With PBEsol+U, we obtain for LaMn2Sn2 [#139] a magnetization M of 0.00 μB per atom.